Calculated properties

The (110) facet of Ca₂GaPN₄ (Pmn2₁, No. 31) was studied in r2SCAN meta-GGA, where its surface formation energy equals 0.63 J m⁻².
The (011̄2) facet of CdIn₃Sb₃Te (R3m, No. 160) was studied in r²SCAN+rVV10, where its surface formation energy equals 0.53 J m⁻².
Within r2SCAN meta-GGA, the (111) facet of beta-copper(II) pyrovanadate (C2/c, No. 15) is found to have a surface formation energy of 0.62 J m⁻².
Within r2SCAN meta-GGA, the (311) surface of Mn3Sn (Fm-3m) is found to have a surface formation energy of 1.19 J m⁻².
Within r²SCAN+rVV10, the (001) facet of diarsenic trisulfide (Pnma, No. 62) is found to have a surface formation energy of 0.31 J m⁻².
The (112̄1) facet of intermetallic Sc₃Tc (P6₃/mmc, No. 194) was studied in r2SCAN meta-GGA (remark: perhaps lowered by a distortion), where its surface formation energy equals 1.21 J m⁻².
The (100) facet of intermetallic Ag₃Cd₂ (Fdd2, No. 43) was studied in r2SCAN meta-GGA, where its surface formation energy equals 0.84 J m⁻².
Within r²SCAN+rVV10, the (011) surface of Rb2HfS3 (Pnma) is found to have a surface formation energy of 0.37 J m⁻².
The (110) facet of Ca₃ZnO (calcium zinc oxide) (Cmcm, No. 63) was studied in r2SCAN meta-GGA, where its surface formation energy equals 0.53 J m⁻².
The (001) facet of KGdS₄ (potassium gadolinium sulfide) (P4/nbm, No. 125) was studied in r2SCAN meta-GGA, where its surface formation energy equals 0.41 J m⁻².
The (100) facet of SrPrAl₃O₇ (strontium praseodymium aluminum oxide) (Cmm2, No. 35) was studied in r2SCAN meta-GGA, where its surface formation energy equals 1.69 J m⁻².
Within r2SCAN meta-GGA, the (101) facet of Sc₂SbS (Pnma, No. 62) is found to have a surface formation energy of 0.95 J m⁻².
The (118) surface of ScCoNiSi3 (I4/mmm) (no spin) was studied in r2SCAN meta-GGA, where its surface formation energy equals 1.98 J m⁻².
Within r2SCAN meta-GGA, the (001) facet of Zr₆Fe₁₆Si₇ (zirconium iron silicide) (I4/mmm, No. 139) is found to have a surface formation energy of 2.05 J m⁻².
The (100) facet of Al₂SiTe (Pna2₁, No. 33) was studied in r2SCAN meta-GGA, where its surface formation energy equals 0.65 J m⁻².
Within r2SCAN meta-GGA, the (110) surface of CdZn3S4 (P-43m) is found to have a surface formation energy of 0.51 J m⁻².